Simulation summary

tungsten dioxide (space group R3m) / rev-vdW-DF2 / K0: 109 GPa
MoAl5 (space group R32) / EAM (force field) (remark: doubtful: it relaxed to a cell whose proportions differ from the given one's by over 8%) / K0: 72 GPa
CaScIn6 (space group P4/mmm) / PET-OMat-S (machine-learned potential) / K0: 44 GPa
Nb2MoRu (space group Fm-3m) / SOGGA11 / K0: 217 GPa
Rb2NbSeCl5 (space group I4mm) / PET-MAD-S 1.6 (machine-learned potential) / K0: 15 GPa
GaBP2 (space group P-4m2), at the lattice parameters of GaBAs2 / MACE-MPA-0 (machine-learned potential) / K0: 54 GPa
Y2Hf2Rh3 (space group R-3m) / SevenNet-0 (machine-learned potential) / K0: 83 GPa
SrCr7O12 (space group Im-3) / MACE-MPA-0 (machine-learned potential) / K0: 180 GPa
Mg3CrO6 (space group R3) / DFT-PBEsol / K0: 126 GPa
Mo2W5 (space group R-3m) / EAM (force field) / K0: 294 GPa
FeCo4Pd (space group P3m1) / EAM (force field) / K0: 166 GPa
HfPtGe (space group P63mc) / DFT (r2SCAN) / K0: 154 GPa